Computed values

| Formula | Symmetry | System | Theory | Remark | Result |
|---|---|---|---|---|---|
| the reaction SiH2N(C(CH3)(NCH(CH3)2))(CH(CH3)2)* → SiHN(C(CH3)(NCH(CH3)2))(CH(CH3)2)* + H* on Cu(111) | - | - | r2SCAN+rVV10//rev-vdW-DF2 | the same calculation in rev-vdW-DF2 missed its lab check | forward activation barrier from the adsorbed reactant 0.40 eV |
| TS of the oxidative addition Ru(C6H6)(g) + NH3(g) → RuH(C6H6)(NH2)(g) | - | via the spin-triplet route | ωB97X-D3(BJ) | - | bond-breaking N···H distance 1.49 Å; N–H Mayer BO (bond being broken) 0.42; Ru-N distance (forming bond) 2.04 Å; Mayer bond order of the incipient Ru···N bond 0.59; Ru-H distance (forming bond) 1.67 Å; Mayer bond order of the incipient Ru···H bond 0.56 |
| rutile stannic oxide | - | tin–oxygen divacancy, charge -1, spin 1/2, about C1 symmetry, nucleus: O with 3 Sn at 2.07 to 2.08 Å, 2.63 Å from the atom with the most spin | DFT-HSE06 | - | isotropic ¹⁷O hyperfine constant A_iso -12.3 MHz; b(¹⁷O) in A∥ = a + 2b -11.0 MHz; e²qQ/h for ¹⁷O 5.85 MHz; asymmetry parameter η 0.14; ∫(ρ↑ − ρ↓) dV over the atom's Voronoi cell 0.058 electrons; integrated s spin density inside the atomic PAW sphere 0.002 electrons |
| BaCl(H2O)7⁺ (aq) | - | triangular dodecahedral, 2S+1 = 1 | ωB97M-V/SMD//B3LYP-D4 with 12 explicit outer waters | a structure keeps a stray imaginary mode | total outer-water charge (IAO) 0.30 e |
| W(110) (clean surface) | - | isopropoxodimethylaluminium adsorbed on a full inhibitor layer of aniline (bound by aniline → C6H6N* + ½ H2; 2.0 per nm²), in-plane cell area 1.48 nm² | optB88-vdW//r2SCAN+rVV10 | not checked against measurements | adsorption energy of the intact molecule, negative when bound -1.46 eV |
| amorphous multicomponent oxide with In, Ga and Zn cations in a mole ratio of 2:3:1 | - | O atom (bonded to 2 Ga; 2.65 Å from the defect) at interstitial H (charge -1; as H on metal; nearest metals Ga at 1.5 Å, Ga at 1.9 Å, Ga at 3.1 Å, Ga at 3.6 Å and In at 3.8 Å) | DFT-r2SCAN | not checked against measurements; a learned potential made the glass; usually not the lowest form at this charge; includes a lasting rearrangement of the glass; without the cell's charged background, about 0.2 eV higher per unit of positive charge; with the core hole its sign may differ | O 1s binding energy shift in the initial-state approximation, relative to the O mean in the pristine film -0.85 eV; initial-state contribution to the O 1s binding energy shift, referenced to the same atom with no defect present -0.13 eV |
| gaseous AsF3 | - | name: arsenic trifluoride | ωB97M-V without VV10//ωB97X-D3(BJ) | not checked against measurements | static electronic polarizability (α_xx + α_yy + α_zz)/3 4.39 Å^3 |
| CH2CCH2 on MnP-type RhSi(011), Si-terminated, in the b < a < c axis setting | - | - | detailed balance with unit sticking on optB88-vdW//rev-vdW-DF2 | the same calculation in rev-vdW-DF2 missed its lab check on binding energies | log10 of the thermal desorption rate constant k_des in s⁻¹ at 200 °C -0.1; log10 of the thermal desorption rate constant k_des in s⁻¹ at 300 °C 3.1; log10 of the thermal desorption rate constant k_des in s⁻¹ at 400 °C 5.3 |
| orthorhombic zirconium digermanide | Cmcm | after r2SCAN structural relaxation, unit cell with c < a < b | r2SCAN + Boltzmann transport with a constant mean free path | this method missed its lab check; so anisotropic that a polycrystal's value can lie far from the mean | ordinary Hall coefficient for B ∥ a and ω_cτ ≪ 1 at 295 K (R_H < 0 for electrons) -31.0 ×10⁻¹⁰ m³/C; ordinary Hall coefficient R_0 at 295 K in a weak field parallel to b (negative for electron-like carriers) -6.50 ×10⁻¹⁰ m³/C; low-field ordinary Hall coeff. (295 K, B ∥ c, n-type negative) -31.3 ×10⁻¹⁰ m³/C; ordinary R_H at 295 K (low-field limit, directional average, negative if electron-like) -22.9 ×10⁻¹⁰ m³/C |
| AlH3Br* + TiBr3* → TiHBr3* + AlH2Br* step on the (110) surface of Al3Ti with Al termination | - | - | harmonic transition-state theory on optB88-vdW//rev-vdW-DF2 | the same calculation in rev-vdW-DF2 missed its lab check on barriers; no saddle was found on the path | log10 k_b (s⁻¹ per site, unit coverages) at 300 °C 8.0 |
| gas-phase reaction Al(CH3CH(CH2)CH3)I2 → Al(CH3CH(CH2)CH3)I + I | - | - | a collision-limit estimate on r2SCAN-D4//PBE0-D3(BJ) with Lindemann falloff | not checked against measurements | log10 of the upper limit to the rate constant in s⁻¹ at 300 °C in 100 Pa of N2 -13.4 |
| formation of Mo(NH2)Cl3* and HCl* from Mo(NH2)Cl4* and H* on the (001) facet of β-Mo2N terminated by both molybdenum and nitrogen | - | - | RPBE//rev-vdW-DF2 | only an estimate, as no saddle converged | activation energy relative to the separately adsorbed reactants 1.67 eV |
| ferroelectric orthorhombic zirconium oxide | - | substitutional yttrium on the zirconium site | r2SCAN with HSE06 band edges | this method missed its lab check | lowest stable charge state q -1 e |
| silicon dangling bond backed by one atom each of germanium, oxygen and silicon with added chlorine close to where HfO2/SiO2 meets Si0.75Ge0.25(001) strained to silicon | - | 0.6 Å below interface 1 on the Si0.75Ge0.25 side, top SiO2/Si0.75Ge0.25(001) interface | DFT-HSE06 | one site in one model; the site was built around H, so may be tight; a lower structure may be missing; not checked against measurements | passivation energy referenced to molecular Cl2 (negative = exothermic, E_F at mid-gap of Si0.75Ge0.25) -2.46 eV; passivation reaction energy (negative if exothermic) from HCl, releasing 1/2 H2 (Fermi level at mid-gap of Si0.75Ge0.25) -1.48 eV |
| diamond (carbon) | - | antimony at a substitutional site | r2SCAN with HSE06 band edges | may be too deep; the host's gap may be too narrow; not converged with the cell's size; only probably shallow; this method missed its lab check | ε(0/+1) − E_v 5.06 eV; E_c − ε(0/+1) 0.24 eV |
| rutile TiO2/ZrO2 (110) superlattice | - | 3 and 1 cation planes in turn, stress-free, space group Pm, the ideal rutile cell's axes a ≤ b, single domain at 0 K and fixed strain | DFT-PBEsol | the same calculation in r2SCAN+rVV10 missed its lab check; the rutile cell can't hold a distortion that may lower it; functionals give different space groups; the cell is polar, so this may be a frozen ferroelectric's response; undoped rutile TiO2 comes out much too soft | isotropic average of the static dielectric tensor 103; static ε_r normal to the layers 117; static relative permittivity along the a axis 74.6; static permittivity ε_b 74.6; static k value in the c direction 158 |
| amorphous multicomponent oxide with In, Ga and Zn cations in a mole ratio of 5:1:6 | - | In atom (with a share of the trapped electrons; neighbours O at 2.16, 2.19 and 2.21 Å; nearest metal Zn at 2.64 Å; 3.49 Å from the defect) at interstitial H (charge -1; as a hydroxyl; nearest metals Zn at 2.4 Å, Zn at 2.5 Å, Zn at 2.5 Å, Ga at 2.7 Å and In at 2.8 Å) | HSE06 ΔSCF on r2SCAN geometries | not checked against measurements; a learned potential made the glass; it may ionize in a larger cell; metals trap two of the electrons, and in HSE06 such forms are almost never as stable as charge +1; includes a lasting rearrangement of the glass; without the cell's charged background, about 0.2 eV higher per unit of positive charge | E_B(In 3d) − ⟨E_B(In 3d, defect-free film)⟩ -0.50 eV |
| amorphous InGaZnO4 with 6.9 OH/nm² | - | reaction O-BCl2* + H2O → O-BCl(OH)* + HCl (co-reactant's ligand exchange; following O-H* + BCl3 → O-BCl2* + HCl; the grafted B is bonded to one O and one OH of the surface), in-plane supercell area 1.16 nm² | r2SCAN+rVV10 | not checked against measurements; one patch of a glass that a learned potential made | E_ads of the unreacted molecule (negative = bound) -1.11 eV; reaction energy ΔE, separated reactants → separated products 0.01 eV; ΔE_rxn from the separated reactants to the separated products, at the most favourable site found -0.16 eV |
| hexagonal lanthanum(III) oxide | - | substitutional zirconium on the lanthanum site, M_tot = 1 μ_B at q = 0, M_tot = 0 μ_B at q = -1 | DFT-r2SCAN | such energies were too low in their lab check | vertical electron photoionization energy of the defect in charge state -1 0.90 eV |
| bare Ru(0001) | - | reaction C4H9S* + NH3 → BuSH + NH2* at a full inhibitor layer of butanethiol (bound by BuSH → C4H9S* + ½ H2; 5.7 per nm²), 1.57 nm² cell, gas at 10 Pa | transition-state theory on optB88-vdW//r2SCAN+rVV10 | r2SCAN+rVV10 missed its lab check on layers' densities and losses; a higher saddle may lie on the way | base-10 logarithm of the reverse rate coefficient in s⁻¹ at 250 °C 10.3; log10 of the fraction of impinging molecules that react at 250 °C -16.0 |
| monoclinic hafnium dioxide | - | hydrogen interstitial defect complexed with substitutional calcium on the hafnium site, charge -1, C1 symmetry, local vibrational mode: the 2nd highest of 3, a bend or wag of H across its bond to O | PBEsol at r2SCAN's lattice | - | harmonic frequency ω 1285 cm-1 |
| amorphous Si3N4 with NH2 and NH surface densities of 4.3 and 4.3 nm⁻², respectively | - | F atom (bonded to Si of the surface) of reacted SiF4 (split into F3Si (on N) and F (on Si)), adsorbed at an areal density of 0.86/nm² | HSE06 ΔSCF on r2SCAN+rVV10 geometries | not checked against measurements; one small patch, and a learned potential made the glass; the surface is metastable, as it has a lower form; other products may be lower | F 1s core-electron binding energy shift (ΔCEBE) relative to F bound to Si in an isolated SiF4 molecule -4.81 eV |
| α-cristobalite SiO2(101) surface with 4.9 single silanol groups per nm² | - | C atom (in C6H16HfN2; bonded to 2 H, N and C; one of 2 alike) of the adsorbed product of the step O-Hf(NEtMe)3* + H → O-Hf(NEtMe)2* + HNEtMe (earlier: Hf(NEtMe)4 binds at O-H and loses NEtMe as HNEtMe), adsorbed at an areal density of 0.61/nm² | HSE06 ΔSCF on r2SCAN+rVV10 geometries | not checked against measurements; the product may have lower forms | C 1s XPS peak shift in binding energy, referenced to C with bonds to 2 H, N and C in Hf(NEtMe)4 vapour 0.00 eV |
| grain boundary diffusion of Ni along the Σ5 (310)[001] symmetric tilt grain boundary in fcc Ag | - | - | RPBE | the same calculation in r2SCAN missed its lab check | ΔE_seg (reference: most stable solute site in bulk Ag, negative = segregation favored) -0.26 eV |
| surface step cyclo[CH(SiH)CHCHCHCH]* → cyclo[CH(Si)CHCHCHCH]* + H* on the Ru/Si-terminated CsCl-type RuSi(110) surface | - | - | harmonic transition-state theory on rev-vdW-DF2 | this method missed its lab check on barriers | log10(k_1/s⁻¹), forward step, T = 200 °C 6.9; log10(k_1/s⁻¹), forward step, T = 300 °C 8.1; log10(k_1/s⁻¹), forward step, T = 400 °C 8.9; log10 k_b (s⁻¹ per site, unit coverages) at 300 °C 10.6 |
| a 3-atom Pt cluster on bare ZrN(100) | - | lowest form found, unreacted with the surface | DFT-PBEsol | the same calculation in r2SCAN+rVV10 missed its lab check; the program warned about an electronic state | E_b = (E_slab + n E_atom − E_cluster/slab)/n 5.68 eV |
| W_1 on monolayer MoSe2 | - | - | r2SCAN+rVV10 | this method missed its lab check on barriers; the adatom is metastable, as it's lower once it enters or rearranges the surface; it may sink or react before it hops | ΔE_hop, easy direction 0.408 eV |
| am-In2O3 | - | In atom (bonded to 5 O; 2.58 Å from the defect) at an O vacancy holding two H (charge +2; as one H on metal and a hydroxyl; the missing O was bonded to 4 In; nearest metals In at 2.1 Å, In at 2.5 Å, In at 2.8 Å, In at 2.9 Å and In at 3.5 Å) | DFT-r2SCAN | such values missed their lab check, which had only other elements; a learned potential made the glass | ¹¹⁵In quadrupolar coupling constant C_Q 350 MHz; electric field gradient asymmetry parameter 0.77 |
| the aqueous cleavage of the Si-N bond of SiH-NH at a corner of the cage Si4(NH)6, whose other corners bear H (a cluster model of silicon nitride) by acid hydrolysis with H3O⁺ | - | 3 further explicit waters, etchant at 1 mol/L, associative path | LC-ωPBE-D3(BJ)/SMD//B3LYP-D4 | this method missed its lab check | Gibbs free energy of the reactant complex relative to the separated reactants at 25 °C -15.8 kJ/mol; relative Gibbs energy of intermediate 1 (adduct, 25 °C, separated reactants = 0) -30.3 kJ/mol; free energy of the second transition state (Si–N bond breaking and hydrogen transfer) with respect to the isolated reactants at 25 °C -28.3 kJ/mol; ΔG_PC relative to isolated reactants (T = 25 °C) -119.7 kJ/mol |
| the gas-phase dissociative electron attachment e⁻ + HfClBr2 → HfBr2 + Cl⁻ | - | - | B2GP-PLYP-D3(BJ)//ωB97X-D3(BJ) | not checked against measurements | thermochemical threshold at 0 K 1.69 eV |
| organosilicate glass (SiCOH) with CH3/Si = 2/3 (Si27C18O45H54 model) | - | reaction Si-CH3 + H2O → Si-OH + CH4 of one molecule with one Si-CH3 bond, attack at the Si of one SiO3C1 unit, 1.83 Å bond picked for low saddle-point energy, leaving C attached to 3 H and 1 Si at 110°, 111° and 113° to this bond | r2SCAN+rVV10 | this method missed its lab check on reaction energies; the glass is a bond-switching model | reaction energy (relative to the gas-phase molecule and pristine glass, by-product in the gas phase, negative if exothermic) -1.33 eV |
| otherwise H-covered Si(001)-2×1 | - | band of the rock of GeH3 bonded to Ge (4 modes per cell) at the reacting site after the step Ge2H6(g) → GeH3* + GeH3* (at the two atoms of one dimer (bare Ge and bare Ge)), 2.4 nm² cell | r2SCAN+rVV10 | the product may have lower forms | lowest harmonic normal-mode frequency within the band 444 cm-1; maximum harmonic wavenumber among the band's modes 462 cm-1 |